Calculated properties

CdBeBr4 [P-42c] | HSE06 | magnetization M: 0.0 Bohr magnetons per atom
Bi3O3ClF2 [P4/nmm] | PBE | magnetization M: 0.0 Bohr magnetons per atom
cubic ZnPdLu₂ [Fm-3m] | r²SCAN | magnetization M: 0.0 Bohr magnetons per atom
monoclinic ordered Cs₀.₅K₀.₅FeS₂ [C2] | r²SCAN | magnetization M: 0.0 Bohr magnetons per atom
brownmillerite GaMnSr₂O₅ | r²SCAN | magnetization M: 0.0 Bohr magnetons per atom
triclinic VCrLiO₄F [P-1] | PBE+U | magnetization M: 0.0 Bohr magnetons per atom
orthorhombic molybdenum hemicarbide | r²SCAN | magnetization M: 0.0 Bohr magnetons per atom
tetragonal NiCu₄S₄ [I4/m] | r²SCAN | magnetization M: 0.0 Bohr magnetons per atom
monoclinic SiB₂O₅ [Cc] | r²SCAN | magnetization M: 0.0 Bohr magnetons per atom
kesterite CZGS | PBE | magnetization M: 0.0 Bohr magnetons per atom
triclinic NiSe₆Br₂ [P-1] | r2SCAN+rVV10 | magnetization M: 0.0 Bohr magnetons per atom
orthorhombic Au₃Gd [Pmmn] | r²SCAN | magnetization M: 0.0 Bohr magnetons per atom
orthorhombic BeNa₂Si [Cmcm] | r²SCAN | magnetization M: 0.0 Bohr magnetons per atom
monoclinic FeCuK₂Cl₆ [C2/m] | r2SCAN+rVV10 | magnetization M: 0.0 Bohr magnetons per atom
half-Heusler BiPtMn | r²SCAN | magnetization M: 1.4 Bohr magnetons per atom
orthorhombic manganese(IV) oxide [Pnnm] | r2SCAN+U | magnetization M: 0.0 Bohr magnetons per atom
ZnSn2Cl6 [C2] | r2SCAN+rVV10 | magnetization M: 0.0 Bohr magnetons per atom
Nb2WB6 [P6/mmm] | r²SCAN | magnetization M: 0.0 Bohr magnetons per atom
tetragonal Ba₂K₂OTe₂ [I4/mmm] | r²SCAN | magnetization M: 0.0 Bohr magnetons per atom
trigonal CrLi₂HO₂ [P-3m1] | r²SCAN | magnetization M: 0.0 Bohr magnetons per atom
orthorhombic NbPO₄ [Cmcm] | r²SCAN | magnetization M: 0.0 Bohr magnetons per atom
orthorhombic ordered Mg₁.₅Cd₁.₅MnTe₄ [Pmn2₁] | r2SCAN+rVV10 | magnetization M: 0.0 Bohr magnetons per atom
trigonal Ca₂OCl₂ [P-3m1] | r2SCAN+rVV10 | magnetization M: 0.0 Bohr magnetons per atom
rhombohedral CrTlO₂ [R-3m] | r2SCAN+rVV10 | magnetization M: 0.7 Bohr magnetons per atom
orthorhombic Ni₄U₃Ge₄ [Immm] | r²SCAN | magnetization M: 0.0 Bohr magnetons per atom
defect chalcopyrite zinc gallium sulfide | vdW-DF3-opt2 | magnetization M: 0.0 Bohr magnetons per atom
rhombohedral NdTlTe₂ [R-3m] | r2SCAN+rVV10 (remark: 4f moments left out) | magnetization M: 0.0 Bohr magnetons per atom
Tl2HfF6 [Fm-3m] | r²SCAN | magnetization M: 0.0 Bohr magnetons per atom
trigonal ThLaO₂N [P3m1] | r²SCAN | magnetization M: 0.0 Bohr magnetons per atom
orthorhombic bismuth iodide [Pnma] | PBE | magnetization M: 0.0 Bohr magnetons per atom
rhombohedral Mn₂CoTeO₆ [R3] | r2SCAN+U | magnetization M: 0.3 Bohr magnetons per atom
tetragonal CoCs₂Cl₆ [I4/mmm] | r2SCAN+U+rVV10 (remark: the magnetic order is undecided) | magnetization M: 0.0 Bohr magnetons per atom